Formula & Symmetry & System & Method & Remark & Result \\
\hline
bare Nb(110) surface & - & ordered monolayer of the thiol C10H5F17S (R-SH → RS* + ½ H2, R = 1H,1H,2H,2H-perfluorodecyl), Γ = 2.61 molecules nm⁻², 1/cell & r²SCAN+rVV10 on rev-vdW-DF2 geometries & not checked against measurements & reaction energy per molecule (from the uncoated surface and the gas, negative if favourable) -3.77 eV; work function of the uncoated surface 4.68 eV \\
a-In-Zn-O (cation ratio In:Zn = 2:1) & - & H atom (neighbours Zn at 1.61 Å (which has 3 O), Zn at 1.66 Å (3 O); nearest O at 2.54 and 2.55 Å) at an O vacancy holding one H (charge 0; as H on metal; the missing O was bonded to 2 In and 2 Zn; nearest metals Zn at 1.8 Å, Zn at 2.1 Å, In at 2.5 Å, In at 2.8 Å and In at 3.1 Å) & HSE06 on r²SCAN geometries & not checked against measurements; a learned potential made the glass; it may ionize in a larger cell; this form is never the stable one in HSE06 & isotropic ¹H hyperfine coupling 30.1 MHz; principal ¹H hyperfine value (smallest in size) 27.7 MHz; principal ¹H hyperfine value (middle in size) 27.9 MHz; principal ¹H hyperfine value (largest in size) 34.7 MHz \\
wurtzite AlN & P63mc & Be on Al's site next to Li on Al's site, in its lowest form at each charge & DFT-HSE06 & not checked against measurements & lowest principal value of the elastic dipole (positive if it expands the crystal) (charge -1, Fermi level at the valence band top) -8.1 eV; middle principal value of the elastic dipole (positive if it expands the crystal) (charge -1, Fermi level at the valence band top) 3.6 eV; highest principal value of the elastic dipole (positive if it expands the crystal) (charge -1, Fermi level at the valence band top) 5.7 eV \\
C & Fd-3m & O on C's site next to a vacancy of C, net spin 3 μB at charge -1 and 2 μB at charge -2 & DD-r²SCAN & the spin is unsure; a lower electronic state was found; such barriers missed their lab check, and real ones can be far lower & Marcus capture barrier (electron capture at charge -1) 0.04 eV \\
gas-phase abstraction SiH(N(CH3)2)3 + NH2 → SiH(N(CH2)(CH3))(N(CH3)2)2 + NH3 & - & - & ωB97M-V//ωB97X-D3(BJ) & - & Eckart tunneling factor at the highest transition state (100 °C) 2; Eckart tunneling factor at the highest transition state (200 °C) 1.5; Eckart tunneling factor at the highest transition state (300 °C) 1.3; Eckart tunneling factor at the highest transition state (400 °C) 1.2 \\
amorphous InGaZnO4 (cooled at 3 K/ps) & - & O atom (bonded to 3 Ga; 2.94 Å from the defect) at an O vacancy (charge +2; the missing O was bonded to 3 Ga; nearest metals Ga at 1.6 Å, Ga at 2.1 Å, Ga at 2.7 Å, Ga at 2.7 Å and In at 3.2 Å) & LAK on r²SCAN geometries & such values missed their lab check; a learned potential made the glass; includes a lasting rearrangement of the glass & quadrupole coupling C_Q of ¹⁷O 4.79 MHz \\
the reaction HCOOH* → HCO* + OH* on Ir(111) precovered with 3.9 CO per nm² & - & 1.03 nm² cell & rev-vdW-DF2 & - & C-O distance in the transition state (breaking bond) 1.96 Å; magnitude of the transition state's imaginary frequency (rigid slab) 237 cm-1; net Bader charge on the adsorbate in the transition state -0.57 e; zero-point correction to the forward barrier -0.05 eV \\
α-quartz SiO$_{2}$(10$\bar{1}$0) with 7.6 vicinal ≡Si-OH per nm² & - & In atom (in C2H6In; bonded to 2 C, and to 2 O of the surface) of the adsorbed product of the step O-H* + InMe3 → O-InMe2* + CH4, θ = 0.76 nm⁻² & PBEsol ΔSCF on r²SCAN+rVV10 geometries & its lab check passed, but had no case like this; its calibration, in a metal, may not carry over; the product may have lower forms & core-level In 3d5/2 binding energy (from the vacuum level of the adsorbate-free surface, calibrated to one measured line) 450.53 eV \\
gaseous AlH(OSiMe3) & - & name: hydrido(trimethylsiloxo)aluminium & G0W0@ωB97X-D3(BJ)//ωB97X-D3(BJ) & not checked against measurements & binding energy of occupied level 1 (counted from the highest, with levels of like energy grouped) 7.9 eV; binding energy of occupied level 2 (counted from the highest, with levels of like energy grouped) 10.6 eV; binding energy of occupied level 3 (counted from the highest, with levels of like energy grouped) 11.8 eV; binding energy of occupied level 4 (counted from the highest, with levels of like energy grouped) 12.5 eV; binding energy of occupied level 5 (counted from the highest, with levels of like energy grouped) 12.5 eV; binding energy of occupied level 6 (counted from the highest, with levels of like energy grouped) 12.8 eV \\
monoclinic hafnium oxide & - & $\mathrm{Rh_{Hf}}$ defect, charge +2, spin 3/2, about C1 symmetry, nucleus: Rh with 6 O at 1.85 to 2.13 Å, part of the defect and with the most spin & DFT-HSE06 & a lower, rearranged state exists & net spin on the atom (in its Voronoi cell) 1.141 electrons; net s spin on the atom (in its PAW sphere) 0.003 electrons; net p spin on the atom (in its PAW sphere) -0.001 electrons; net d spin on the atom (in its PAW sphere) 1.132 electrons; net f spin on the atom (in its PAW sphere) 0.001 electrons \\
hydroxylated (0001) surface of α-Al$_{2}$O$_{3}$ with a bridging OH density of 15.3 nm⁻² & - & reaction O-H* + O-WCl4* → (O)2WCl3* + HCl (later ligand exchange; following O-H* + WCl5 → O-WCl4* + HCl; the grafted W is bonded to one O of the surface), lateral cell area of 1.37 nm² & rev-vdW-DF2//r²SCAN+rVV10 & not checked against measurements & reaction energy (to the separated products, at the best site found) 0.15 eV \\
ligand exchange reaction [Hf(OH)$_{2}$(H$_{2}$O)$_{6}$]²⁺ + C$_{2}$H$_{6}$O$_{2}$ → [Hf(C$_{2}$H$_{5}$O$_{2}$)(OH)(H$_{2}$O)$_{6}$]²⁺ + H$_{2}$O in water & - & ligand, in any protonation state: ethylene glycol & r²SCAN-D4/SMD//B3LYP-D4 with no outer waters & not checked against measurements, and ωB97M-V/SMD's mean absolute error on binding constants is 9.3 log units & log10 of the equilibrium constant at 25 °C 0.5 \\